Calculated properties

[TASK] W substituting for Ga, with H added, near the a-HfO2/a-InGaZnO4 interface, distance from interface 1 into the amorphous InGaZnO4: 1.4 Å (remark: one site in one model; the glass itself may hold the carrier; includes a wider rearrangement of the stack; an unsure charge correction; not checked against measurements): thermodynamic charge-state transition energy (+4/+2) measured from the valence band top of amorphous InGaZnO4 = 2.47 eV
[HSE06 on r²SCAN geometries] amorphous In-Ga-Zn oxide (In:Ga:Zn = 10:1:1), In atom (neighbours O at 2.12, 2.17, 2.18, 2.21 and 2.39 Å; H at 1.82 Å; nearest metal Ga at 3.15 Å; 1.82 Å from the defect) at an O vacancy with one H 2.6 Å away (charge -1; as H on metal; the missing O was bonded to 3 In; the metals nearest to the vacant site are In at 1.9 Å, In at 2.2 Å, In at 2.3 Å, In at 2.9 Å and Zn at 3.2 Å) (remark: such values missed their lab check, which had only other elements; a learned potential made the glass; it may ionize in a larger cell; metals trap two of the electrons, and in HSE06 such forms are almost never as stable as charge +1): quadrupole coupling constant C_Q of ¹¹⁵In = -180 MHz, η (EFG) = 0.89
[PBEsol on HSE06 geometries] monoclinic HfO2 in P21/c, #14, defect pair of interstitial F and a Ti substitutional on Hf (F_i–Ti_Hf), charge -2, spin 1/2, about C1 symmetry, nucleus: O with 1 Ti at 1.97 Å and 2 Hf at 2.05 to 2.08 Å, 1.97 Å from the atom with the most spin: ¹⁷O hyperfine coupling (Axx + Ayy + Azz)/3 = 3.70 MHz, ¹⁷O dipolar hyperfine coupling T (A∥ = a_iso + 2T) = -0.44 MHz, nuclear quadrupole coupling constant of ¹⁷O = -1.13 MHz, ∫(ρ↑ − ρ↓) dV over the atom's Voronoi cell = -0.001 electrons
[r²SCAN+rVV10] isolated Br atom on unsupported graphene with a DV defect, transition-state structure for through-plane transport (remark: bonds of the sheet break open): total magnetic moment = 1 μ_B
[binary-encounter-Bethe (BEB) theory on Hartree-Fock orbitals with an ωB97M-V threshold] gaseous SiF2BrI, name: bromodifluoroiodosilane (remark: this method missed its lab check): maximum total electron ionization cross section σ_max = 12.0 Å²
[DFT (r2SCAN)] polar Pca2₁ Hf0.5Zr0.5O2 with anion-site N at 3.12% and charge-compensating O vacancies at 1.56% of the O sites, film orientation (111), biaxial strain -2%, one Hf16Zr16O61N2 SQS, switching path: uniform, via tetragonal (remark: the same calculation in r2SCAN+rVV10 missed its lab check; the tetragonal structure is distorted; real films switch at far lower fields): ideal coercive field from the steepest point of the switching energy profile, forward = 9.4 MV/cm, backward intrinsic coercive field (maximum-slope estimate from the switching path) = 6.1 MV/cm
[DFT (r2SCAN)] amorphous InGaZnO4 (cooled at 3 K/ps), Ga atom (bonded to 4 O; 2.42 Å from the defect) at interstitial H (charge -1; as a hydroxyl; nearest metals Ga at 2.4 Å, Ga at 2.4 Å, Zn at 2.6 Å, Ga at 3.2 Å and Ga at 3.3 Å) (remark: such values missed their lab check; a learned potential made the glass; it may ionize in a larger cell; metals trap two of the electrons, and in HSE06 such forms are almost never as stable as charge +1; the sign means little, as η is near 1): C_Q(⁷¹Ga) = 15.6 MHz, η (EFG) = 0.99
[DD-r²SCAN + one-dimensional multiphonon theory with HSE06 coupling] Si2N2O in Cmc21, Sb on Si's site, net spin 1 μB at charge 0 and 0 μB at charge -1 (remark: such values missed their lab check badly, and real capture can be far faster): electron capture cross section by direct multiphonon emission at 300 K for the defect in charge state 0 = 2.5e-24 cm²
[DD-PBE0 on HSE06 geometries] zincblende AsGa in F-43m, #216, defect pair of a S substitutional on As and a Ga antisite on the As site (S_As–Ga_As), charge 0, spin 1/2, about C1 symmetry, nucleus: S with 4 Ga at 2.43 to 2.52 Å, part of the defect, 4.06 Å from the atom with the most spin (remark: sensitive to the k-mesh; the isotropic part lacks core polarization): isotropic ³³S hyperfine constant = -1.12 MHz, b(³³S) [A∥ = a + 2b] = 0.23 MHz
[PBEsol ΔSCF on r²SCAN+rVV10 geometries] bare MgO (100) substrate, Si atom (bonded to 2 H and 2 I, and to O of the surface) of intact adsorbed SiH2I2, surface concentration Γ = 0.71 nm⁻² (remark: not checked against measurements): Si 2p3/2 binding energy shift with respect to Si bound to 2 H and 2 I atoms in gaseous SiH2I2 = -2.02 eV
[r²SCAN+rVV10//rev-vdW-DF2] reaction Sc(Me-amd)3(g) + SiH3CH3(g) → ScSi(s) + 3 C2H4(g) + 6 HCN(g) + 11/2 H2(g) + CH4(g), Me-amd: N,N'-dimethylacetamidinate (remark: this method missed its lab check, putting depositions too far uphill): reaction energy (electronic) = 15.56 eV, Gibbs reaction energy at 200 °C, all gases at 1 bar each = 4.86 eV, Gibbs reaction energy at 300 °C, all gases at 1 bar each = 2.97 eV, Gibbs reaction energy at 400 °C, all gases at 1 bar each = 1.09 eV
[transition-state theory on HSE06-D3(BJ) on r²SCAN+rVV10 geometries] one selenium atom on free-standing monolayer hexagonal BN with a four-atom pore made by removing one B and its three neighbours (remark: not checked against measurements; bonds of the sheet break open; only between two bound sites, not for getting free; leaving the opening costs more; rough, by a factor of ten or more; no tunnelling): log₁₀(k/s⁻¹) for through-sheet barrier crossing from the landing site at 25 °C = -2.4, log₁₀(k/s⁻¹) for through-sheet barrier crossing from the landing site at 400 °C = 5.8
[r²SCAN with semicore states] amorphous In-Ga-Zn-O (In:Ga:Zn = 1:1:4), Zn atom (bonded to 4 O at 1.95 to 1.99 Å), non-defective cell, melt-quench realization 6 (remark: such values missed their lab check; a learned potential made the glass): ⁶⁷Zn quadrupole coupling constant (C_Q) = 14.0 MHz
[rev-vdW-DF2] dissociation of adsorbed cyclo[CH2CH2CH2CH2CHCH] into cyclo[CH2CH2CH2CHCHCH]* and H* on Al/Ru-terminated RuAl(110) (remark: not checked against measurements): surface reaction energy ΔE, each adsorbate in its own cell = -0.45 eV
[r²SCAN+rVV10] β-Si3N4(0001) with 6.0 NH2 and 6.0 NH per nm², band of the symmetric N-H stretch of NH2 bonded to Hf and Si (one mode per cell) at the reacting site after the step N-Hf(NH2)(NMe2)2* + NH3 → N-Hf(NH2)2(NMe2)* + HNMe2 (earlier: Hf(NMe2)4 binds at N-H and loses NMe2 as HNMe2, then NH3 replaces the grafted group's NMe2 with NH2, releasing HNMe2), 1.5 nm² cell (remark: not checked against measurements; the product may have lower forms): integrated IR absorption intensity per cell, polarised along the surface normal = 0.0 km/mol
[r²SCAN molecular dynamics] ordered In0.5Ga0.5As, gallium recoil atom, zinc blende with CuAu-type order, bonded to 4 As, 144-atom cell at 0 K, knock-on along [-0.75 1 0.93], 65° off the nearest bond, miss distance 2.0 Å at the In atom 3.6 Å ahead, one trajectory, 8.29 eV recoil: excess potential energy over the defect-free crystal at t = 5.19 fs = 0.20 eV, excess potential energy over the defect-free crystal at t = 7.56 fs = 0.37 eV, excess potential energy over the defect-free crystal at t = 12.4 fs = 0.79 eV, excess potential energy over the defect-free crystal at t = 17.38 fs = 1.21 eV, excess potential energy over the defect-free crystal at t = 27.81 fs = 2.00 eV, excess potential energy over the defect-free crystal at t = 39.04 fs = 2.91 eV
[DFT (r2SCAN)] amorphous In-Ga-O with In:Ga = 2:1, In atom (bonded to 6 O; 3.48 Å from the defect) at an O vacancy holding one H (charge -1; as H on metal; the missing O was bonded to 2 In and 2 Ga; nearest metals In at 1.9 Å, Ga at 1.9 Å, Ga at 2.1 Å, In at 2.6 Å and Ga at 3.5 Å) (remark: not checked against measurements; a learned potential made the glass; metals trap two of the electrons, and in HSE06 such forms are almost never as stable as charge +1; without the cell's charged background, about 0.2 eV higher per unit of positive charge; with the core hole its sign may differ): initial-state chemical shift of the In 1s binding energy from its mean in the defect-free film = -0.09 eV, defect-induced initial-state shift in the In 1s binding energy of the same atom = -0.13 eV
[DFT (r2SCAN)] SiGe (F-43m) with Mg on 3.12% of the Si sites (7.3×10²⁰ cm⁻³), ordered alloy, periodic array of neutral dopants, at the undoped r2SCAN lattice, no spin-orbit coupling (remark: not checked against measurements; the moment in the relaxation may come from a coarse k-mesh): net magnetic moment per dopant = 0.15 μ_B
[DD-PBE0 on HSE06 geometries] β-Ga2O3 in C2/m, #12, defect pair of interstitial H and a Li substitutional on Ga (H_i–Li_Ga), charge 0, spin 1/2, on the Ga site with 4 O at a mean 1.84 Å, about C1 symmetry, nucleus: Ga with 6 O at 1.92 to 2.08 Å, 2.0 Å from the atom with the most spin (remark: the sign means little, as η is near 1): nuclear quadrupole coupling constant (NQCC) of gallium-69 = 9.55 MHz
[HSE06 ΔSCF] HfO2/SiO2 gate stack on Si(001), Hf atom (bonded to 5 O at 1.96 to 2.82 Å and 1 Si at 3.02 Å; 1.9 Å from the defect's centre; 0.6 Å into the amorphous SiO2 from the SiO2/HfO2 interface nearest the channel's upper face) at an O vacancy (charge 0; 0.1 Å into the amorphous SiO2 from the SiO2/HfO2 interface nearest the channel's upper face) in a stack (remark: atoms' shifts narrowly missed their lab check; one small model of the interface; a final state kept from drawing electrons into an empty level; the frozen core made Hf's shifts 21% too large in test molecules; includes this model's interface dipole): Hf 4f core-level shift with respect to the mean binding energy in the interior of a-HfO2 without the defect = 0.47 eV
[r²SCAN+rVV10//rev-vdW-DF2] reaction Si3H8* → SiH3SiH2SiH2* + H* on Co/Si-terminated CoSi(100) precovered with 1.9 (Cp) per nm², A = 1.56 nm² (remark: the same calculation in rev-vdW-DF2 missed its lab check on clean surfaces' barriers; an adsorbate has partly split; the slab's lower magnetic state isn't used): Ea of the reverse step, with the products adsorbed apart as the reference = 0.96 eV
[DFT-PBEsol] single Pt atom adsorbed at an A-type, square-microfaceted step of Pd(111) (remark: the same calculation in r2SCAN+rVV10 missed its lab check on metal adatoms; one such structure, met by chance): E_ads relative to the isolated atom, incorporated or surface-restructured configuration = -6.048 eV
[DFT (r2SCAN)] cubic AlMo3 in Pm-3n, #223, vacancy-mediated Sb diffusion, initial configuration Sb on Mo site plus V(Mo), ground-state pair has Sb shifted to the Al site: q_Bader(Sb) at the transition state = -0.67 e, local magnetic moment on Sb in the transition state = 0 μ_B, transition-state relaxation volume = 5.9 Å^3, d_min(Sb-Mo) at the TS = 2.58 Å, d_min(Sb-Al) at the TS = 3.11 Å
[HSE06 ΔSCF on r²SCAN+rVV10 geometries] ZnO(10-10) (wurtzite, clean surface), surface O atom (bonded to H and 3 Zn; level with the adsorbate-free surface's top heavy atom) beside reacted HCl (split into Cl (on Zn) and H (on O)), surface concentration Γ = 0.75 nm⁻² (remark: its lab check passed, but had no case like this; other products may be lower): BE(O 1s) relative to E_vac of the surface prior to adsorption (single-line experimental calibration) = 537.54 eV, O 1s binding energy shift relative to the substrate peak = 2.17 eV